DFT results

Crystal, Space group, System, Functional, Remark, Result
ZrNb₃C₃, "R3m, no. 160", -, r2SCAN+SOC, -, electronic density of states near the Fermi level (within about 0.4 eV) 0.519 states/eV per atom
TiVRu₄Ni₂, "Cmmm, no. 65", -, DFT (PBEsol), -, volume per atom 12.7 Å^3/atom
Ti₁₂Cu₃Ni, "I4/mmm, no. 139", -, r2SCAN meta-GGA, -, volume per atom 15.6 Å^3/atom
americium(III) chloride (AmCl₃), "P6₃/m, no. 176", "(0001) surface plane, t_film = 8.2 Å", DFT (PBEsol), -, surface energy 0.32 J m⁻²
Ti2MoCoIr2Si3, Amm2, -, DFT (PBEsol), -, volume per atom 13.6 Å^3/atom
MgZrPtAg, "F4̄3m, no. 216", -, EAM (force field), -, VRH shear modulus G 34.74 GPa; E_VRH 96.53 GPa; stiffness matrix element C11 160.7 GPa; stiffness matrix element C12 138.2 GPa; stiffness matrix element C44 70.46 GPa; VRH Poisson's ratio 0.390
HfZrS2Te2, Cm, "sheet, 1 layer", PET-OMat-S (machine-learned potential), doubtful: it includes the strain energy of another functional's geometry, formation energy per atom -1.22 eV/atom
MnGe, P6/mmm, "(10-10) surface, 15.9 Å film", r2SCAN+rVV10, -, net magnetization 1.26 Bohr magnetons per atom
Hf3ZrCo4, R-3m, -, DFT (PBEsol), -, electronic density of states near the Fermi level (within about 0.4 eV) 0.991 states/eV per atom; DOS spin polarization near E_F -5.20 %; maximum local spin moment 0.636 μ_B
Zr₂GaN, "P6₃/mmc, no. 194", "neutral Ga interstitial (Gaᵢ), supercell size: 32 atoms, reference: pure elements", MACE-MPA-0 (machine-learned potential), -, formation enthalpy -0.29 eV
MgPbS2, C2/m, "(100) surface, 22.5 Å film", DFT (PBEsol), -, surface energy 0.22 J m⁻²
La₃Cu, "Pnma, no. 62", -, r2SCAN+SOC, doubtful: it includes the strain energy of another functional's geometry, formation energy per atom -0.07 eV/atom
Pt5SSe5Te4, P3m1, "Sb substituting for Se (site 4 of 5), 1 in 15", r2SCAN+D3(BJ)-ATM, -, electronic density of states near the Fermi level (within about 0.4 eV) 0.319 states/eV per atom
Ba₃Se₂Po, "P3̄m1, no. 164", "(101̄0) surface plane, t_film = 12.3 Å", HISS+SOC, -, conduction band minimum below the vacuum level 2.50 eV
calcium hexafluoroplatinate (CaPtF₆), "R3̄, no. 148", "substitutional Lu on the Ca site (Lu_Ca), on 1 of 4 sublattice sites", r2SCAN meta-GGA, doubtful, a-axis lattice constant 5.242 Å; lattice constant c 14.86 Å
NaMoF6, Fm-3m, "(001) surface, 4.2 Å film", SCAN+rVV10, -, theoretical E_gap 0.80 eV
MgInAl, "I4mm, no. 107", "neutral Mg antisite on the Al site (Mg_Al), 27-atom host supercell", rev-vdW-DF2, -, electronic density of states near the Fermi level (within about 0.4 eV) 0.440 states/eV per atom
Sr₂AgGa₄Ge₃, "C222, no. 21", "substitutional As on the Ge site (As_Ge) (4-fold site), on 1 of 9 sublattice sites", MACE-MPA-0 (machine-learned potential), doubtful, energy of substitution -0.20 eV
Lu₂PbCl₂, "R3̄m, no. 166", "ultrathin sheet, 3L", r2SCAN+rVV10, -, vacuum work function 3.36 eV
USbTe, "P4/nmm, no. 129", "neutral Sb antisite on the Te site (Sb_Te), 24-atom host supercell", r2SCAN meta-GGA, -, electronic density of states near the Fermi level (within about 0.4 eV) 0.967 states/eV per atom; DOS spin polarization near E_F 75.86 %; total spin moment m_s of the cell 20.33 μ_B; maximum local spin moment 2.543 μ_B
Ti5Nb, Amm2, -, r2SCAN+D3(BJ)-ATM, doubtful: it includes the strain energy of another functional's geometry, formation energy per atom 0.06 eV/atom
CuAu-type copper indium sulfide, -, "substitutional Br on the S site (Br_S), on 1 of 16 sublattice sites", r2SCAN meta-GGA, -, energy of substitution 1.26 eV
barium titanate (BaTiO₃), "C222₁, no. 20", "substitutional Cs on the Ba site (Cs_Ba) (site 1 of 2), on 1 of 6 sublattice sites", DFT (PBEsol), -, total spin moment m_s of the cell 0.947 μ_B; maximum local spin moment 0.301 μ_B
Hf₈C₃N₂, "C2/m, no. 12", "neutral vacant Hf site (Va_Hf) (next to 2 C and 1 N), 26-atom host supercell", optB88-vdW, -, electronic density of states near the Fermi level (within about 0.4 eV) 0.403 states/eV per atom
RhSbS3, P21/m, "sheet, 3 layers", r2SCAN+D3(BJ), -, conduction band minimum below the vacuum level 4.84 eV
BaZn₂InSn, -, "(100) surface slab, with a thickness of about 9 Å, orientation given in the ordered crystal's own axes", vdW-DF-C09, -, theoretical E_gap 0.00 eV
Ti₂Sn₃SSe₉, "P1, no. 1", "substitutional Br on the Se site (Br_Se) (site 6 of 9), on 1 of 18 sublattice sites", rVV10, -, a-axis lattice constant 3.783 Å; lattice constant b 7.141 Å; lattice constant c 14.74 Å; average distance from the impurity site to the 3 nearest atoms 3.001 Å; atomic volume change ΔΩ/Ω_0 1.565 %
Sr₂CaAu, "Pnma, no. 62", "(110) surface plane, t_film = 9.4 Å", DFT (PBEsol), -, electronic density of states near the Fermi level (within about 0.2 eV) 0.923 states/eV per atom
ilmenite-type sodium manganese trichloride, -, "(101̄1) surface plane, t_film = 10.8 Å", r2SCAN+rVV10, -, net magnetization 1.00 Bohr magnetons per atom
LaCoGe₂, -, "(001) surface slab, approximately 8 Å thick", r2SCAN meta-GGA, -, vacuum work function 3.89 eV
V2RhGa, I4/mmm, "(100) surface, 4.1 Å film", r2SCAN meta-GGA, -, vacuum work function 4.55 eV
U₂Rh₂In, "P4/mbm, no. 127", "substitutional Pt on the Rh site (Pt_Rh), 25% Pt doping", DFT-LDA, -, electronic density of states near the Fermi level (within about 0.4 eV) 2.504 states/eV per atom; DOS spin polarization near E_F 34.43 %; total spin moment m_s of the cell 3.279 μ_B; maximum local spin moment 0.952 μ_B